{"compound": "intermetallic MgZrZnGa", "space_group": "Pmmm", "system": "(100) facet, outermost layer MgZr, subsurface ZnGa and, on the other side, outermost layer ZnGa, subsurface MgZr", "method": "DFT-r2SCAN", "mean surface energy [J/m²]": 1.82, "mean tensile surface stress averaged over directions [N/m]": -0.3}
{"compound": "SrLaO2(O2)", "space_group": "Cm", "system": "(110) facet, outermost layer O, subsurface O and Sr and, on the other side, outermost layer La, subsurface O", "method": "DFT-r2SCAN", "mean surface energy [J/m²]": 0.90, "mean tensile surface stress averaged over directions [N/m]": 0.1}
{"compound": "LaRhAs", "space_group": "I41md", "system": "(001) surface, ending in La over As and, on the other side, ending in Rh over As", "method": "DFT-r2SCAN", "mean surface energy [J/m²]": 1.36, "mean tensile surface stress averaged over directions [N/m]": 0.5}
{"compound": "Cu3AlSe4", "space_group": "I-42m", "system": "(112) surface, ending in 4 Se over Cu3Al and, on the other side, ending in Cu3Al over 4 Se", "method": "DFT-r2SCAN", "mean surface energy [J/m²]": 0.48, "mean tensile surface stress averaged over directions [N/m]": 0.1}
{"compound": "AgAlTeSe", "space_group": "I212121", "system": "(101) facet, outermost layer Ag, subsurface Se and, on the other side, outermost layer Te, subsurface Al", "method": "r²SCAN+rVV10", "mean surface energy [J/m²]": 0.50, "mean tensile surface stress averaged over directions [N/m]": 0.0}
{"compound": "La3Ga2Sn3", "space_group": "Cmcm", "system": "(001) surface, ending in half a plane of Ga over 2 La and, on the other side, ending in half a plane of Ga over LaSn3", "method": "DFT-r2SCAN", "mean surface energy [J/m²]": 1.13, "mean tensile surface stress averaged over directions [N/m]": 0.8}
{"compound": "zinc beryllium telluride (ZnBe2Te3)", "space_group": "Cc", "system": "(33-1) facet, outermost layer ZnBe2Te3, subsurface ZnBe2Te3", "method": "DFT-r2SCAN", "mean surface energy [J/m²]": 0.39, "empty surface states below conduction bottom [eV]": 0.28, "mean tensile surface stress averaged over directions [N/m]": 0.3}
{"compound": "chalcopyrite AgAlSe2", "system": "(101) facet, outermost layer Se, subsurface Al and, on the other side, outermost layer Ag, subsurface Se", "method": "DFT-r2SCAN", "mean surface energy [J/m²]": 0.41, "mean tensile surface stress averaged over directions [N/m]": 0.0}
{"compound": "Ag2InGaTe4", "space_group": "I-4", "system": "(001) surface, ending in half a plane of Te over AgGa and, on the other side, ending in half a plane of Te over AgIn", "method": "r²SCAN+rVV10", "mean surface energy [J/m²]": 0.58, "mean tensile surface stress averaged over directions [N/m]": 0.7}
{"compound": "InZr4N3", "space_group": "P63/mmc", "system": "(10-11) surface, ending in In over Zr, Zr, N, ZrN, In, N, Zr, Zr, Zr (out of ZrN), Zr, N, N, N and ZrN and, on the other side, ending in Zr over N (out of ZrN), In, Zr, Zr, Zr, N, N, ZrN, Zr, In, N and Zr", "method": "DFT-r2SCAN", "mean surface energy [J/m²]": 1.88, "mean tensile surface stress averaged over directions [N/m]": 3.2}
{"compound": "HfZrCN", "space_group": "R3m", "system": "(0001) surface, ending in half a plane of N over Hf and, on the other side, ending in half a plane of N over Zr", "method": "DFT-r2SCAN", "mean surface energy [J/m²]": 2.84, "mean tensile surface stress averaged over directions [N/m]": -1.3}
{"compound": "silver zinc iron fluoride (Ag2ZnFeF7)", "space_group": "Imma", "system": "(110) facet, outermost layer a half-occupied layer of F, subsurface F and F", "method": "r²SCAN+U", "mean surface energy [J/m²]": 0.46, "empty surface states below conduction bottom [eV]": 0.19, "mean tensile surface stress averaged over directions [N/m]": 1.1}
{"compound": "K6Co2O5", "space_group": "P42/mnm", "system": "(110) surface, ending in K6Co2O6 over K and, on the other side, ending in K over CoO2", "method": "r²SCAN+U", "remark": "The ionisation energy lies outside the usual range, so it may be wrong", "mean surface energy [J/m²]": 0.39, "filled surface states above valence top [eV]": 0.24, "empty surface states below conduction bottom [eV]": 1.13, "mean tensile surface stress averaged over directions [N/m]": 0.5}
{"compound": "indium titanium nitride (In2Ti5N3)", "space_group": "R-3m", "system": "(10-11) facet, outermost layer In, subsurface Ti, Ti, N, N and Ti and, on the other side, outermost layer Ti, subsurface N, In, Ti and Ti", "method": "DFT-r2SCAN", "mean surface energy [J/m²]": 1.69, "mean tensile surface stress averaged over directions [N/m]": 2.5}
{"compound": "lanthanum chromium germanide (LaCrGe3)", "space_group": "P63/mmc", "system": "(10-11) facet, outermost layer Ge, subsurface La and, on the other side, outermost layer 2 Ge, subsurface Cr", "method": "DFT-r2SCAN", "mean surface energy [J/m²]": 1.11, "mean tensile surface stress averaged over directions [N/m]": 1.0}
{"compound": "lanthanum titanium antimonide (La3TiSb5)", "space_group": "P63/mcm", "system": "(0001) facet, outermost layer La3Sb3, subsurface TiSb2 and, on the other side, outermost layer TiSb2, subsurface La3Sb3", "method": "r²SCAN+rVV10", "mean surface energy [J/m²]": 1.07, "mean tensile surface stress averaged over directions [N/m]": 0.1}
{"compound": "magnesium nickel oxide (Mg3NiO4)", "space_group": "Pm-3m", "system": "(310) facet, outermost layer Mg2O2, subsurface MgNiO2 and, on the other side, outermost layer MgNiO2, subsurface Mg2O2", "method": "r²SCAN+U", "mean surface energy [J/m²]": 1.62, "filled surface states above valence top [eV]": 0.58, "empty surface states below conduction bottom [eV]": 0.79, "mean tensile surface stress averaged over directions [N/m]": 1.9}
{"compound": "intermetallic LuNi4Cd", "space_group": "F-43m", "system": "(110) facet, outermost layer LuNi2Cd, subsurface 2 Ni and, on the other side, outermost layer 2 Ni, subsurface LuNi2Cd", "method": "DFT-r2SCAN", "mean surface energy [J/m²]": 2.01, "mean tensile surface stress averaged over directions [N/m]": 1.4}
{"compound": "intermetallic HfFe4Al8", "space_group": "I4/mmm", "system": "(101) facet, outermost layer Al, subsurface Fe2Al2 and, on the other side, outermost layer Al, subsurface HfFe2Al2", "method": "DFT-r2SCAN", "mean surface energy [J/m²]": 1.95, "mean tensile surface stress averaged over directions [N/m]": 1.0}
{"compound": "intermetallic CaMg2Ag2Sn2", "space_group": "R-3m", "system": "(0001) facet, outermost layer Ca, subsurface Sn and, on the other side, outermost layer Sn, subsurface Ag", "method": "DFT-r2SCAN", "mean surface energy [J/m²]": 0.86, "mean tensile surface stress averaged over directions [N/m]": 0.4}
{"compound": "Ba3Ga4Si2", "space_group": "C2/m", "system": "(20-1) surface, ending in Ga over Ga and, on the other side, ending in Ba over Ga", "method": "DFT-r2SCAN", "mean surface energy [J/m²]": 0.83, "mean tensile surface stress averaged over directions [N/m]": 0.5}
{"compound": "defect chalcopyrite HgAl2S4", "system": "(001) facet, outermost layer a half-occupied layer of Al, subsurface 2 S", "method": "DFT-r2SCAN", "mean surface energy [J/m²]": 0.65, "filled surface states above valence top [eV]": 1.10, "mean tensile surface stress averaged over directions [N/m]": -0.5}
{"compound": "HgInAsSe", "space_group": "R3m", "system": "(10-11) facet, outermost layer Se, subsurface In and, on the other side, outermost layer Hg, subsurface As", "method": "r²SCAN+rVV10", "mean surface energy [J/m²]": 0.59, "mean tensile surface stress averaged over directions [N/m]": 0.1}
{"compound": "La8IrSe4S3", "space_group": "R-3m", "system": "(10-11) facet, outermost layer Se (out of Se2S2), subsurface 3 La (out of 4 La) and IrSe2S and, on the other side, outermost layer La (out of 4 La), subsurface SeS2 (out of Se2S2) and 4 La", "method": "r²SCAN+rVV10", "mean surface energy [J/m²]": 1.28, "mean tensile surface stress averaged over directions [N/m]": 0.0}